HSE06 gives Hg<sub>4</sub>PbMg<sub>2</sub>Se<sub>7</sub> (#160) (P = 4 GPa) a calculated band gap E<sub>g</sub> of 0.81 eV. HSE06 predicts that Al6Si5 (R-3c) (-1% uniaxial strain along [0001]) has a calculated band gap E<sub>g</sub> of 1.08 eV. rev-vdW-DF2 gives carbon dioxide-I (+1.5% axial strain in the [110] direction) a strain energy of -0.025 meV per atom and a tension-positive uniaxial stress of 0.182 GPa. PBEsol gives AlIn<sub>2</sub>NAs<sub>2</sub> (#164) an average volume per atom of 17.7 Å³/atom. r2SCAN predicts that ordered Sn<sub>0.25</sub>Ge<sub>0.75</sub> (#115) (remark: without LO-TO splitting) has a top zone-centre optical mode of 262 cm^-1. PBEsol+DMFT gives GaAg<sub>2</sub>Mn (#123) a calculated band gap E<sub>g</sub> of 0.00 eV. PBEsol gives Al<sub>2</sub>Mo<sub>3</sub>C (#213) (-0.8% axial strain in the [111] direction) an average volume per atom of 13.2 Å³/atom. PBEsol predicts that ordered V<sub>3</sub>Al<sub>0.5</sub>Ga<sub>0.5</sub> (#115) has a total magnetic moment per atom of 0.00 Bohr magnetons per atom.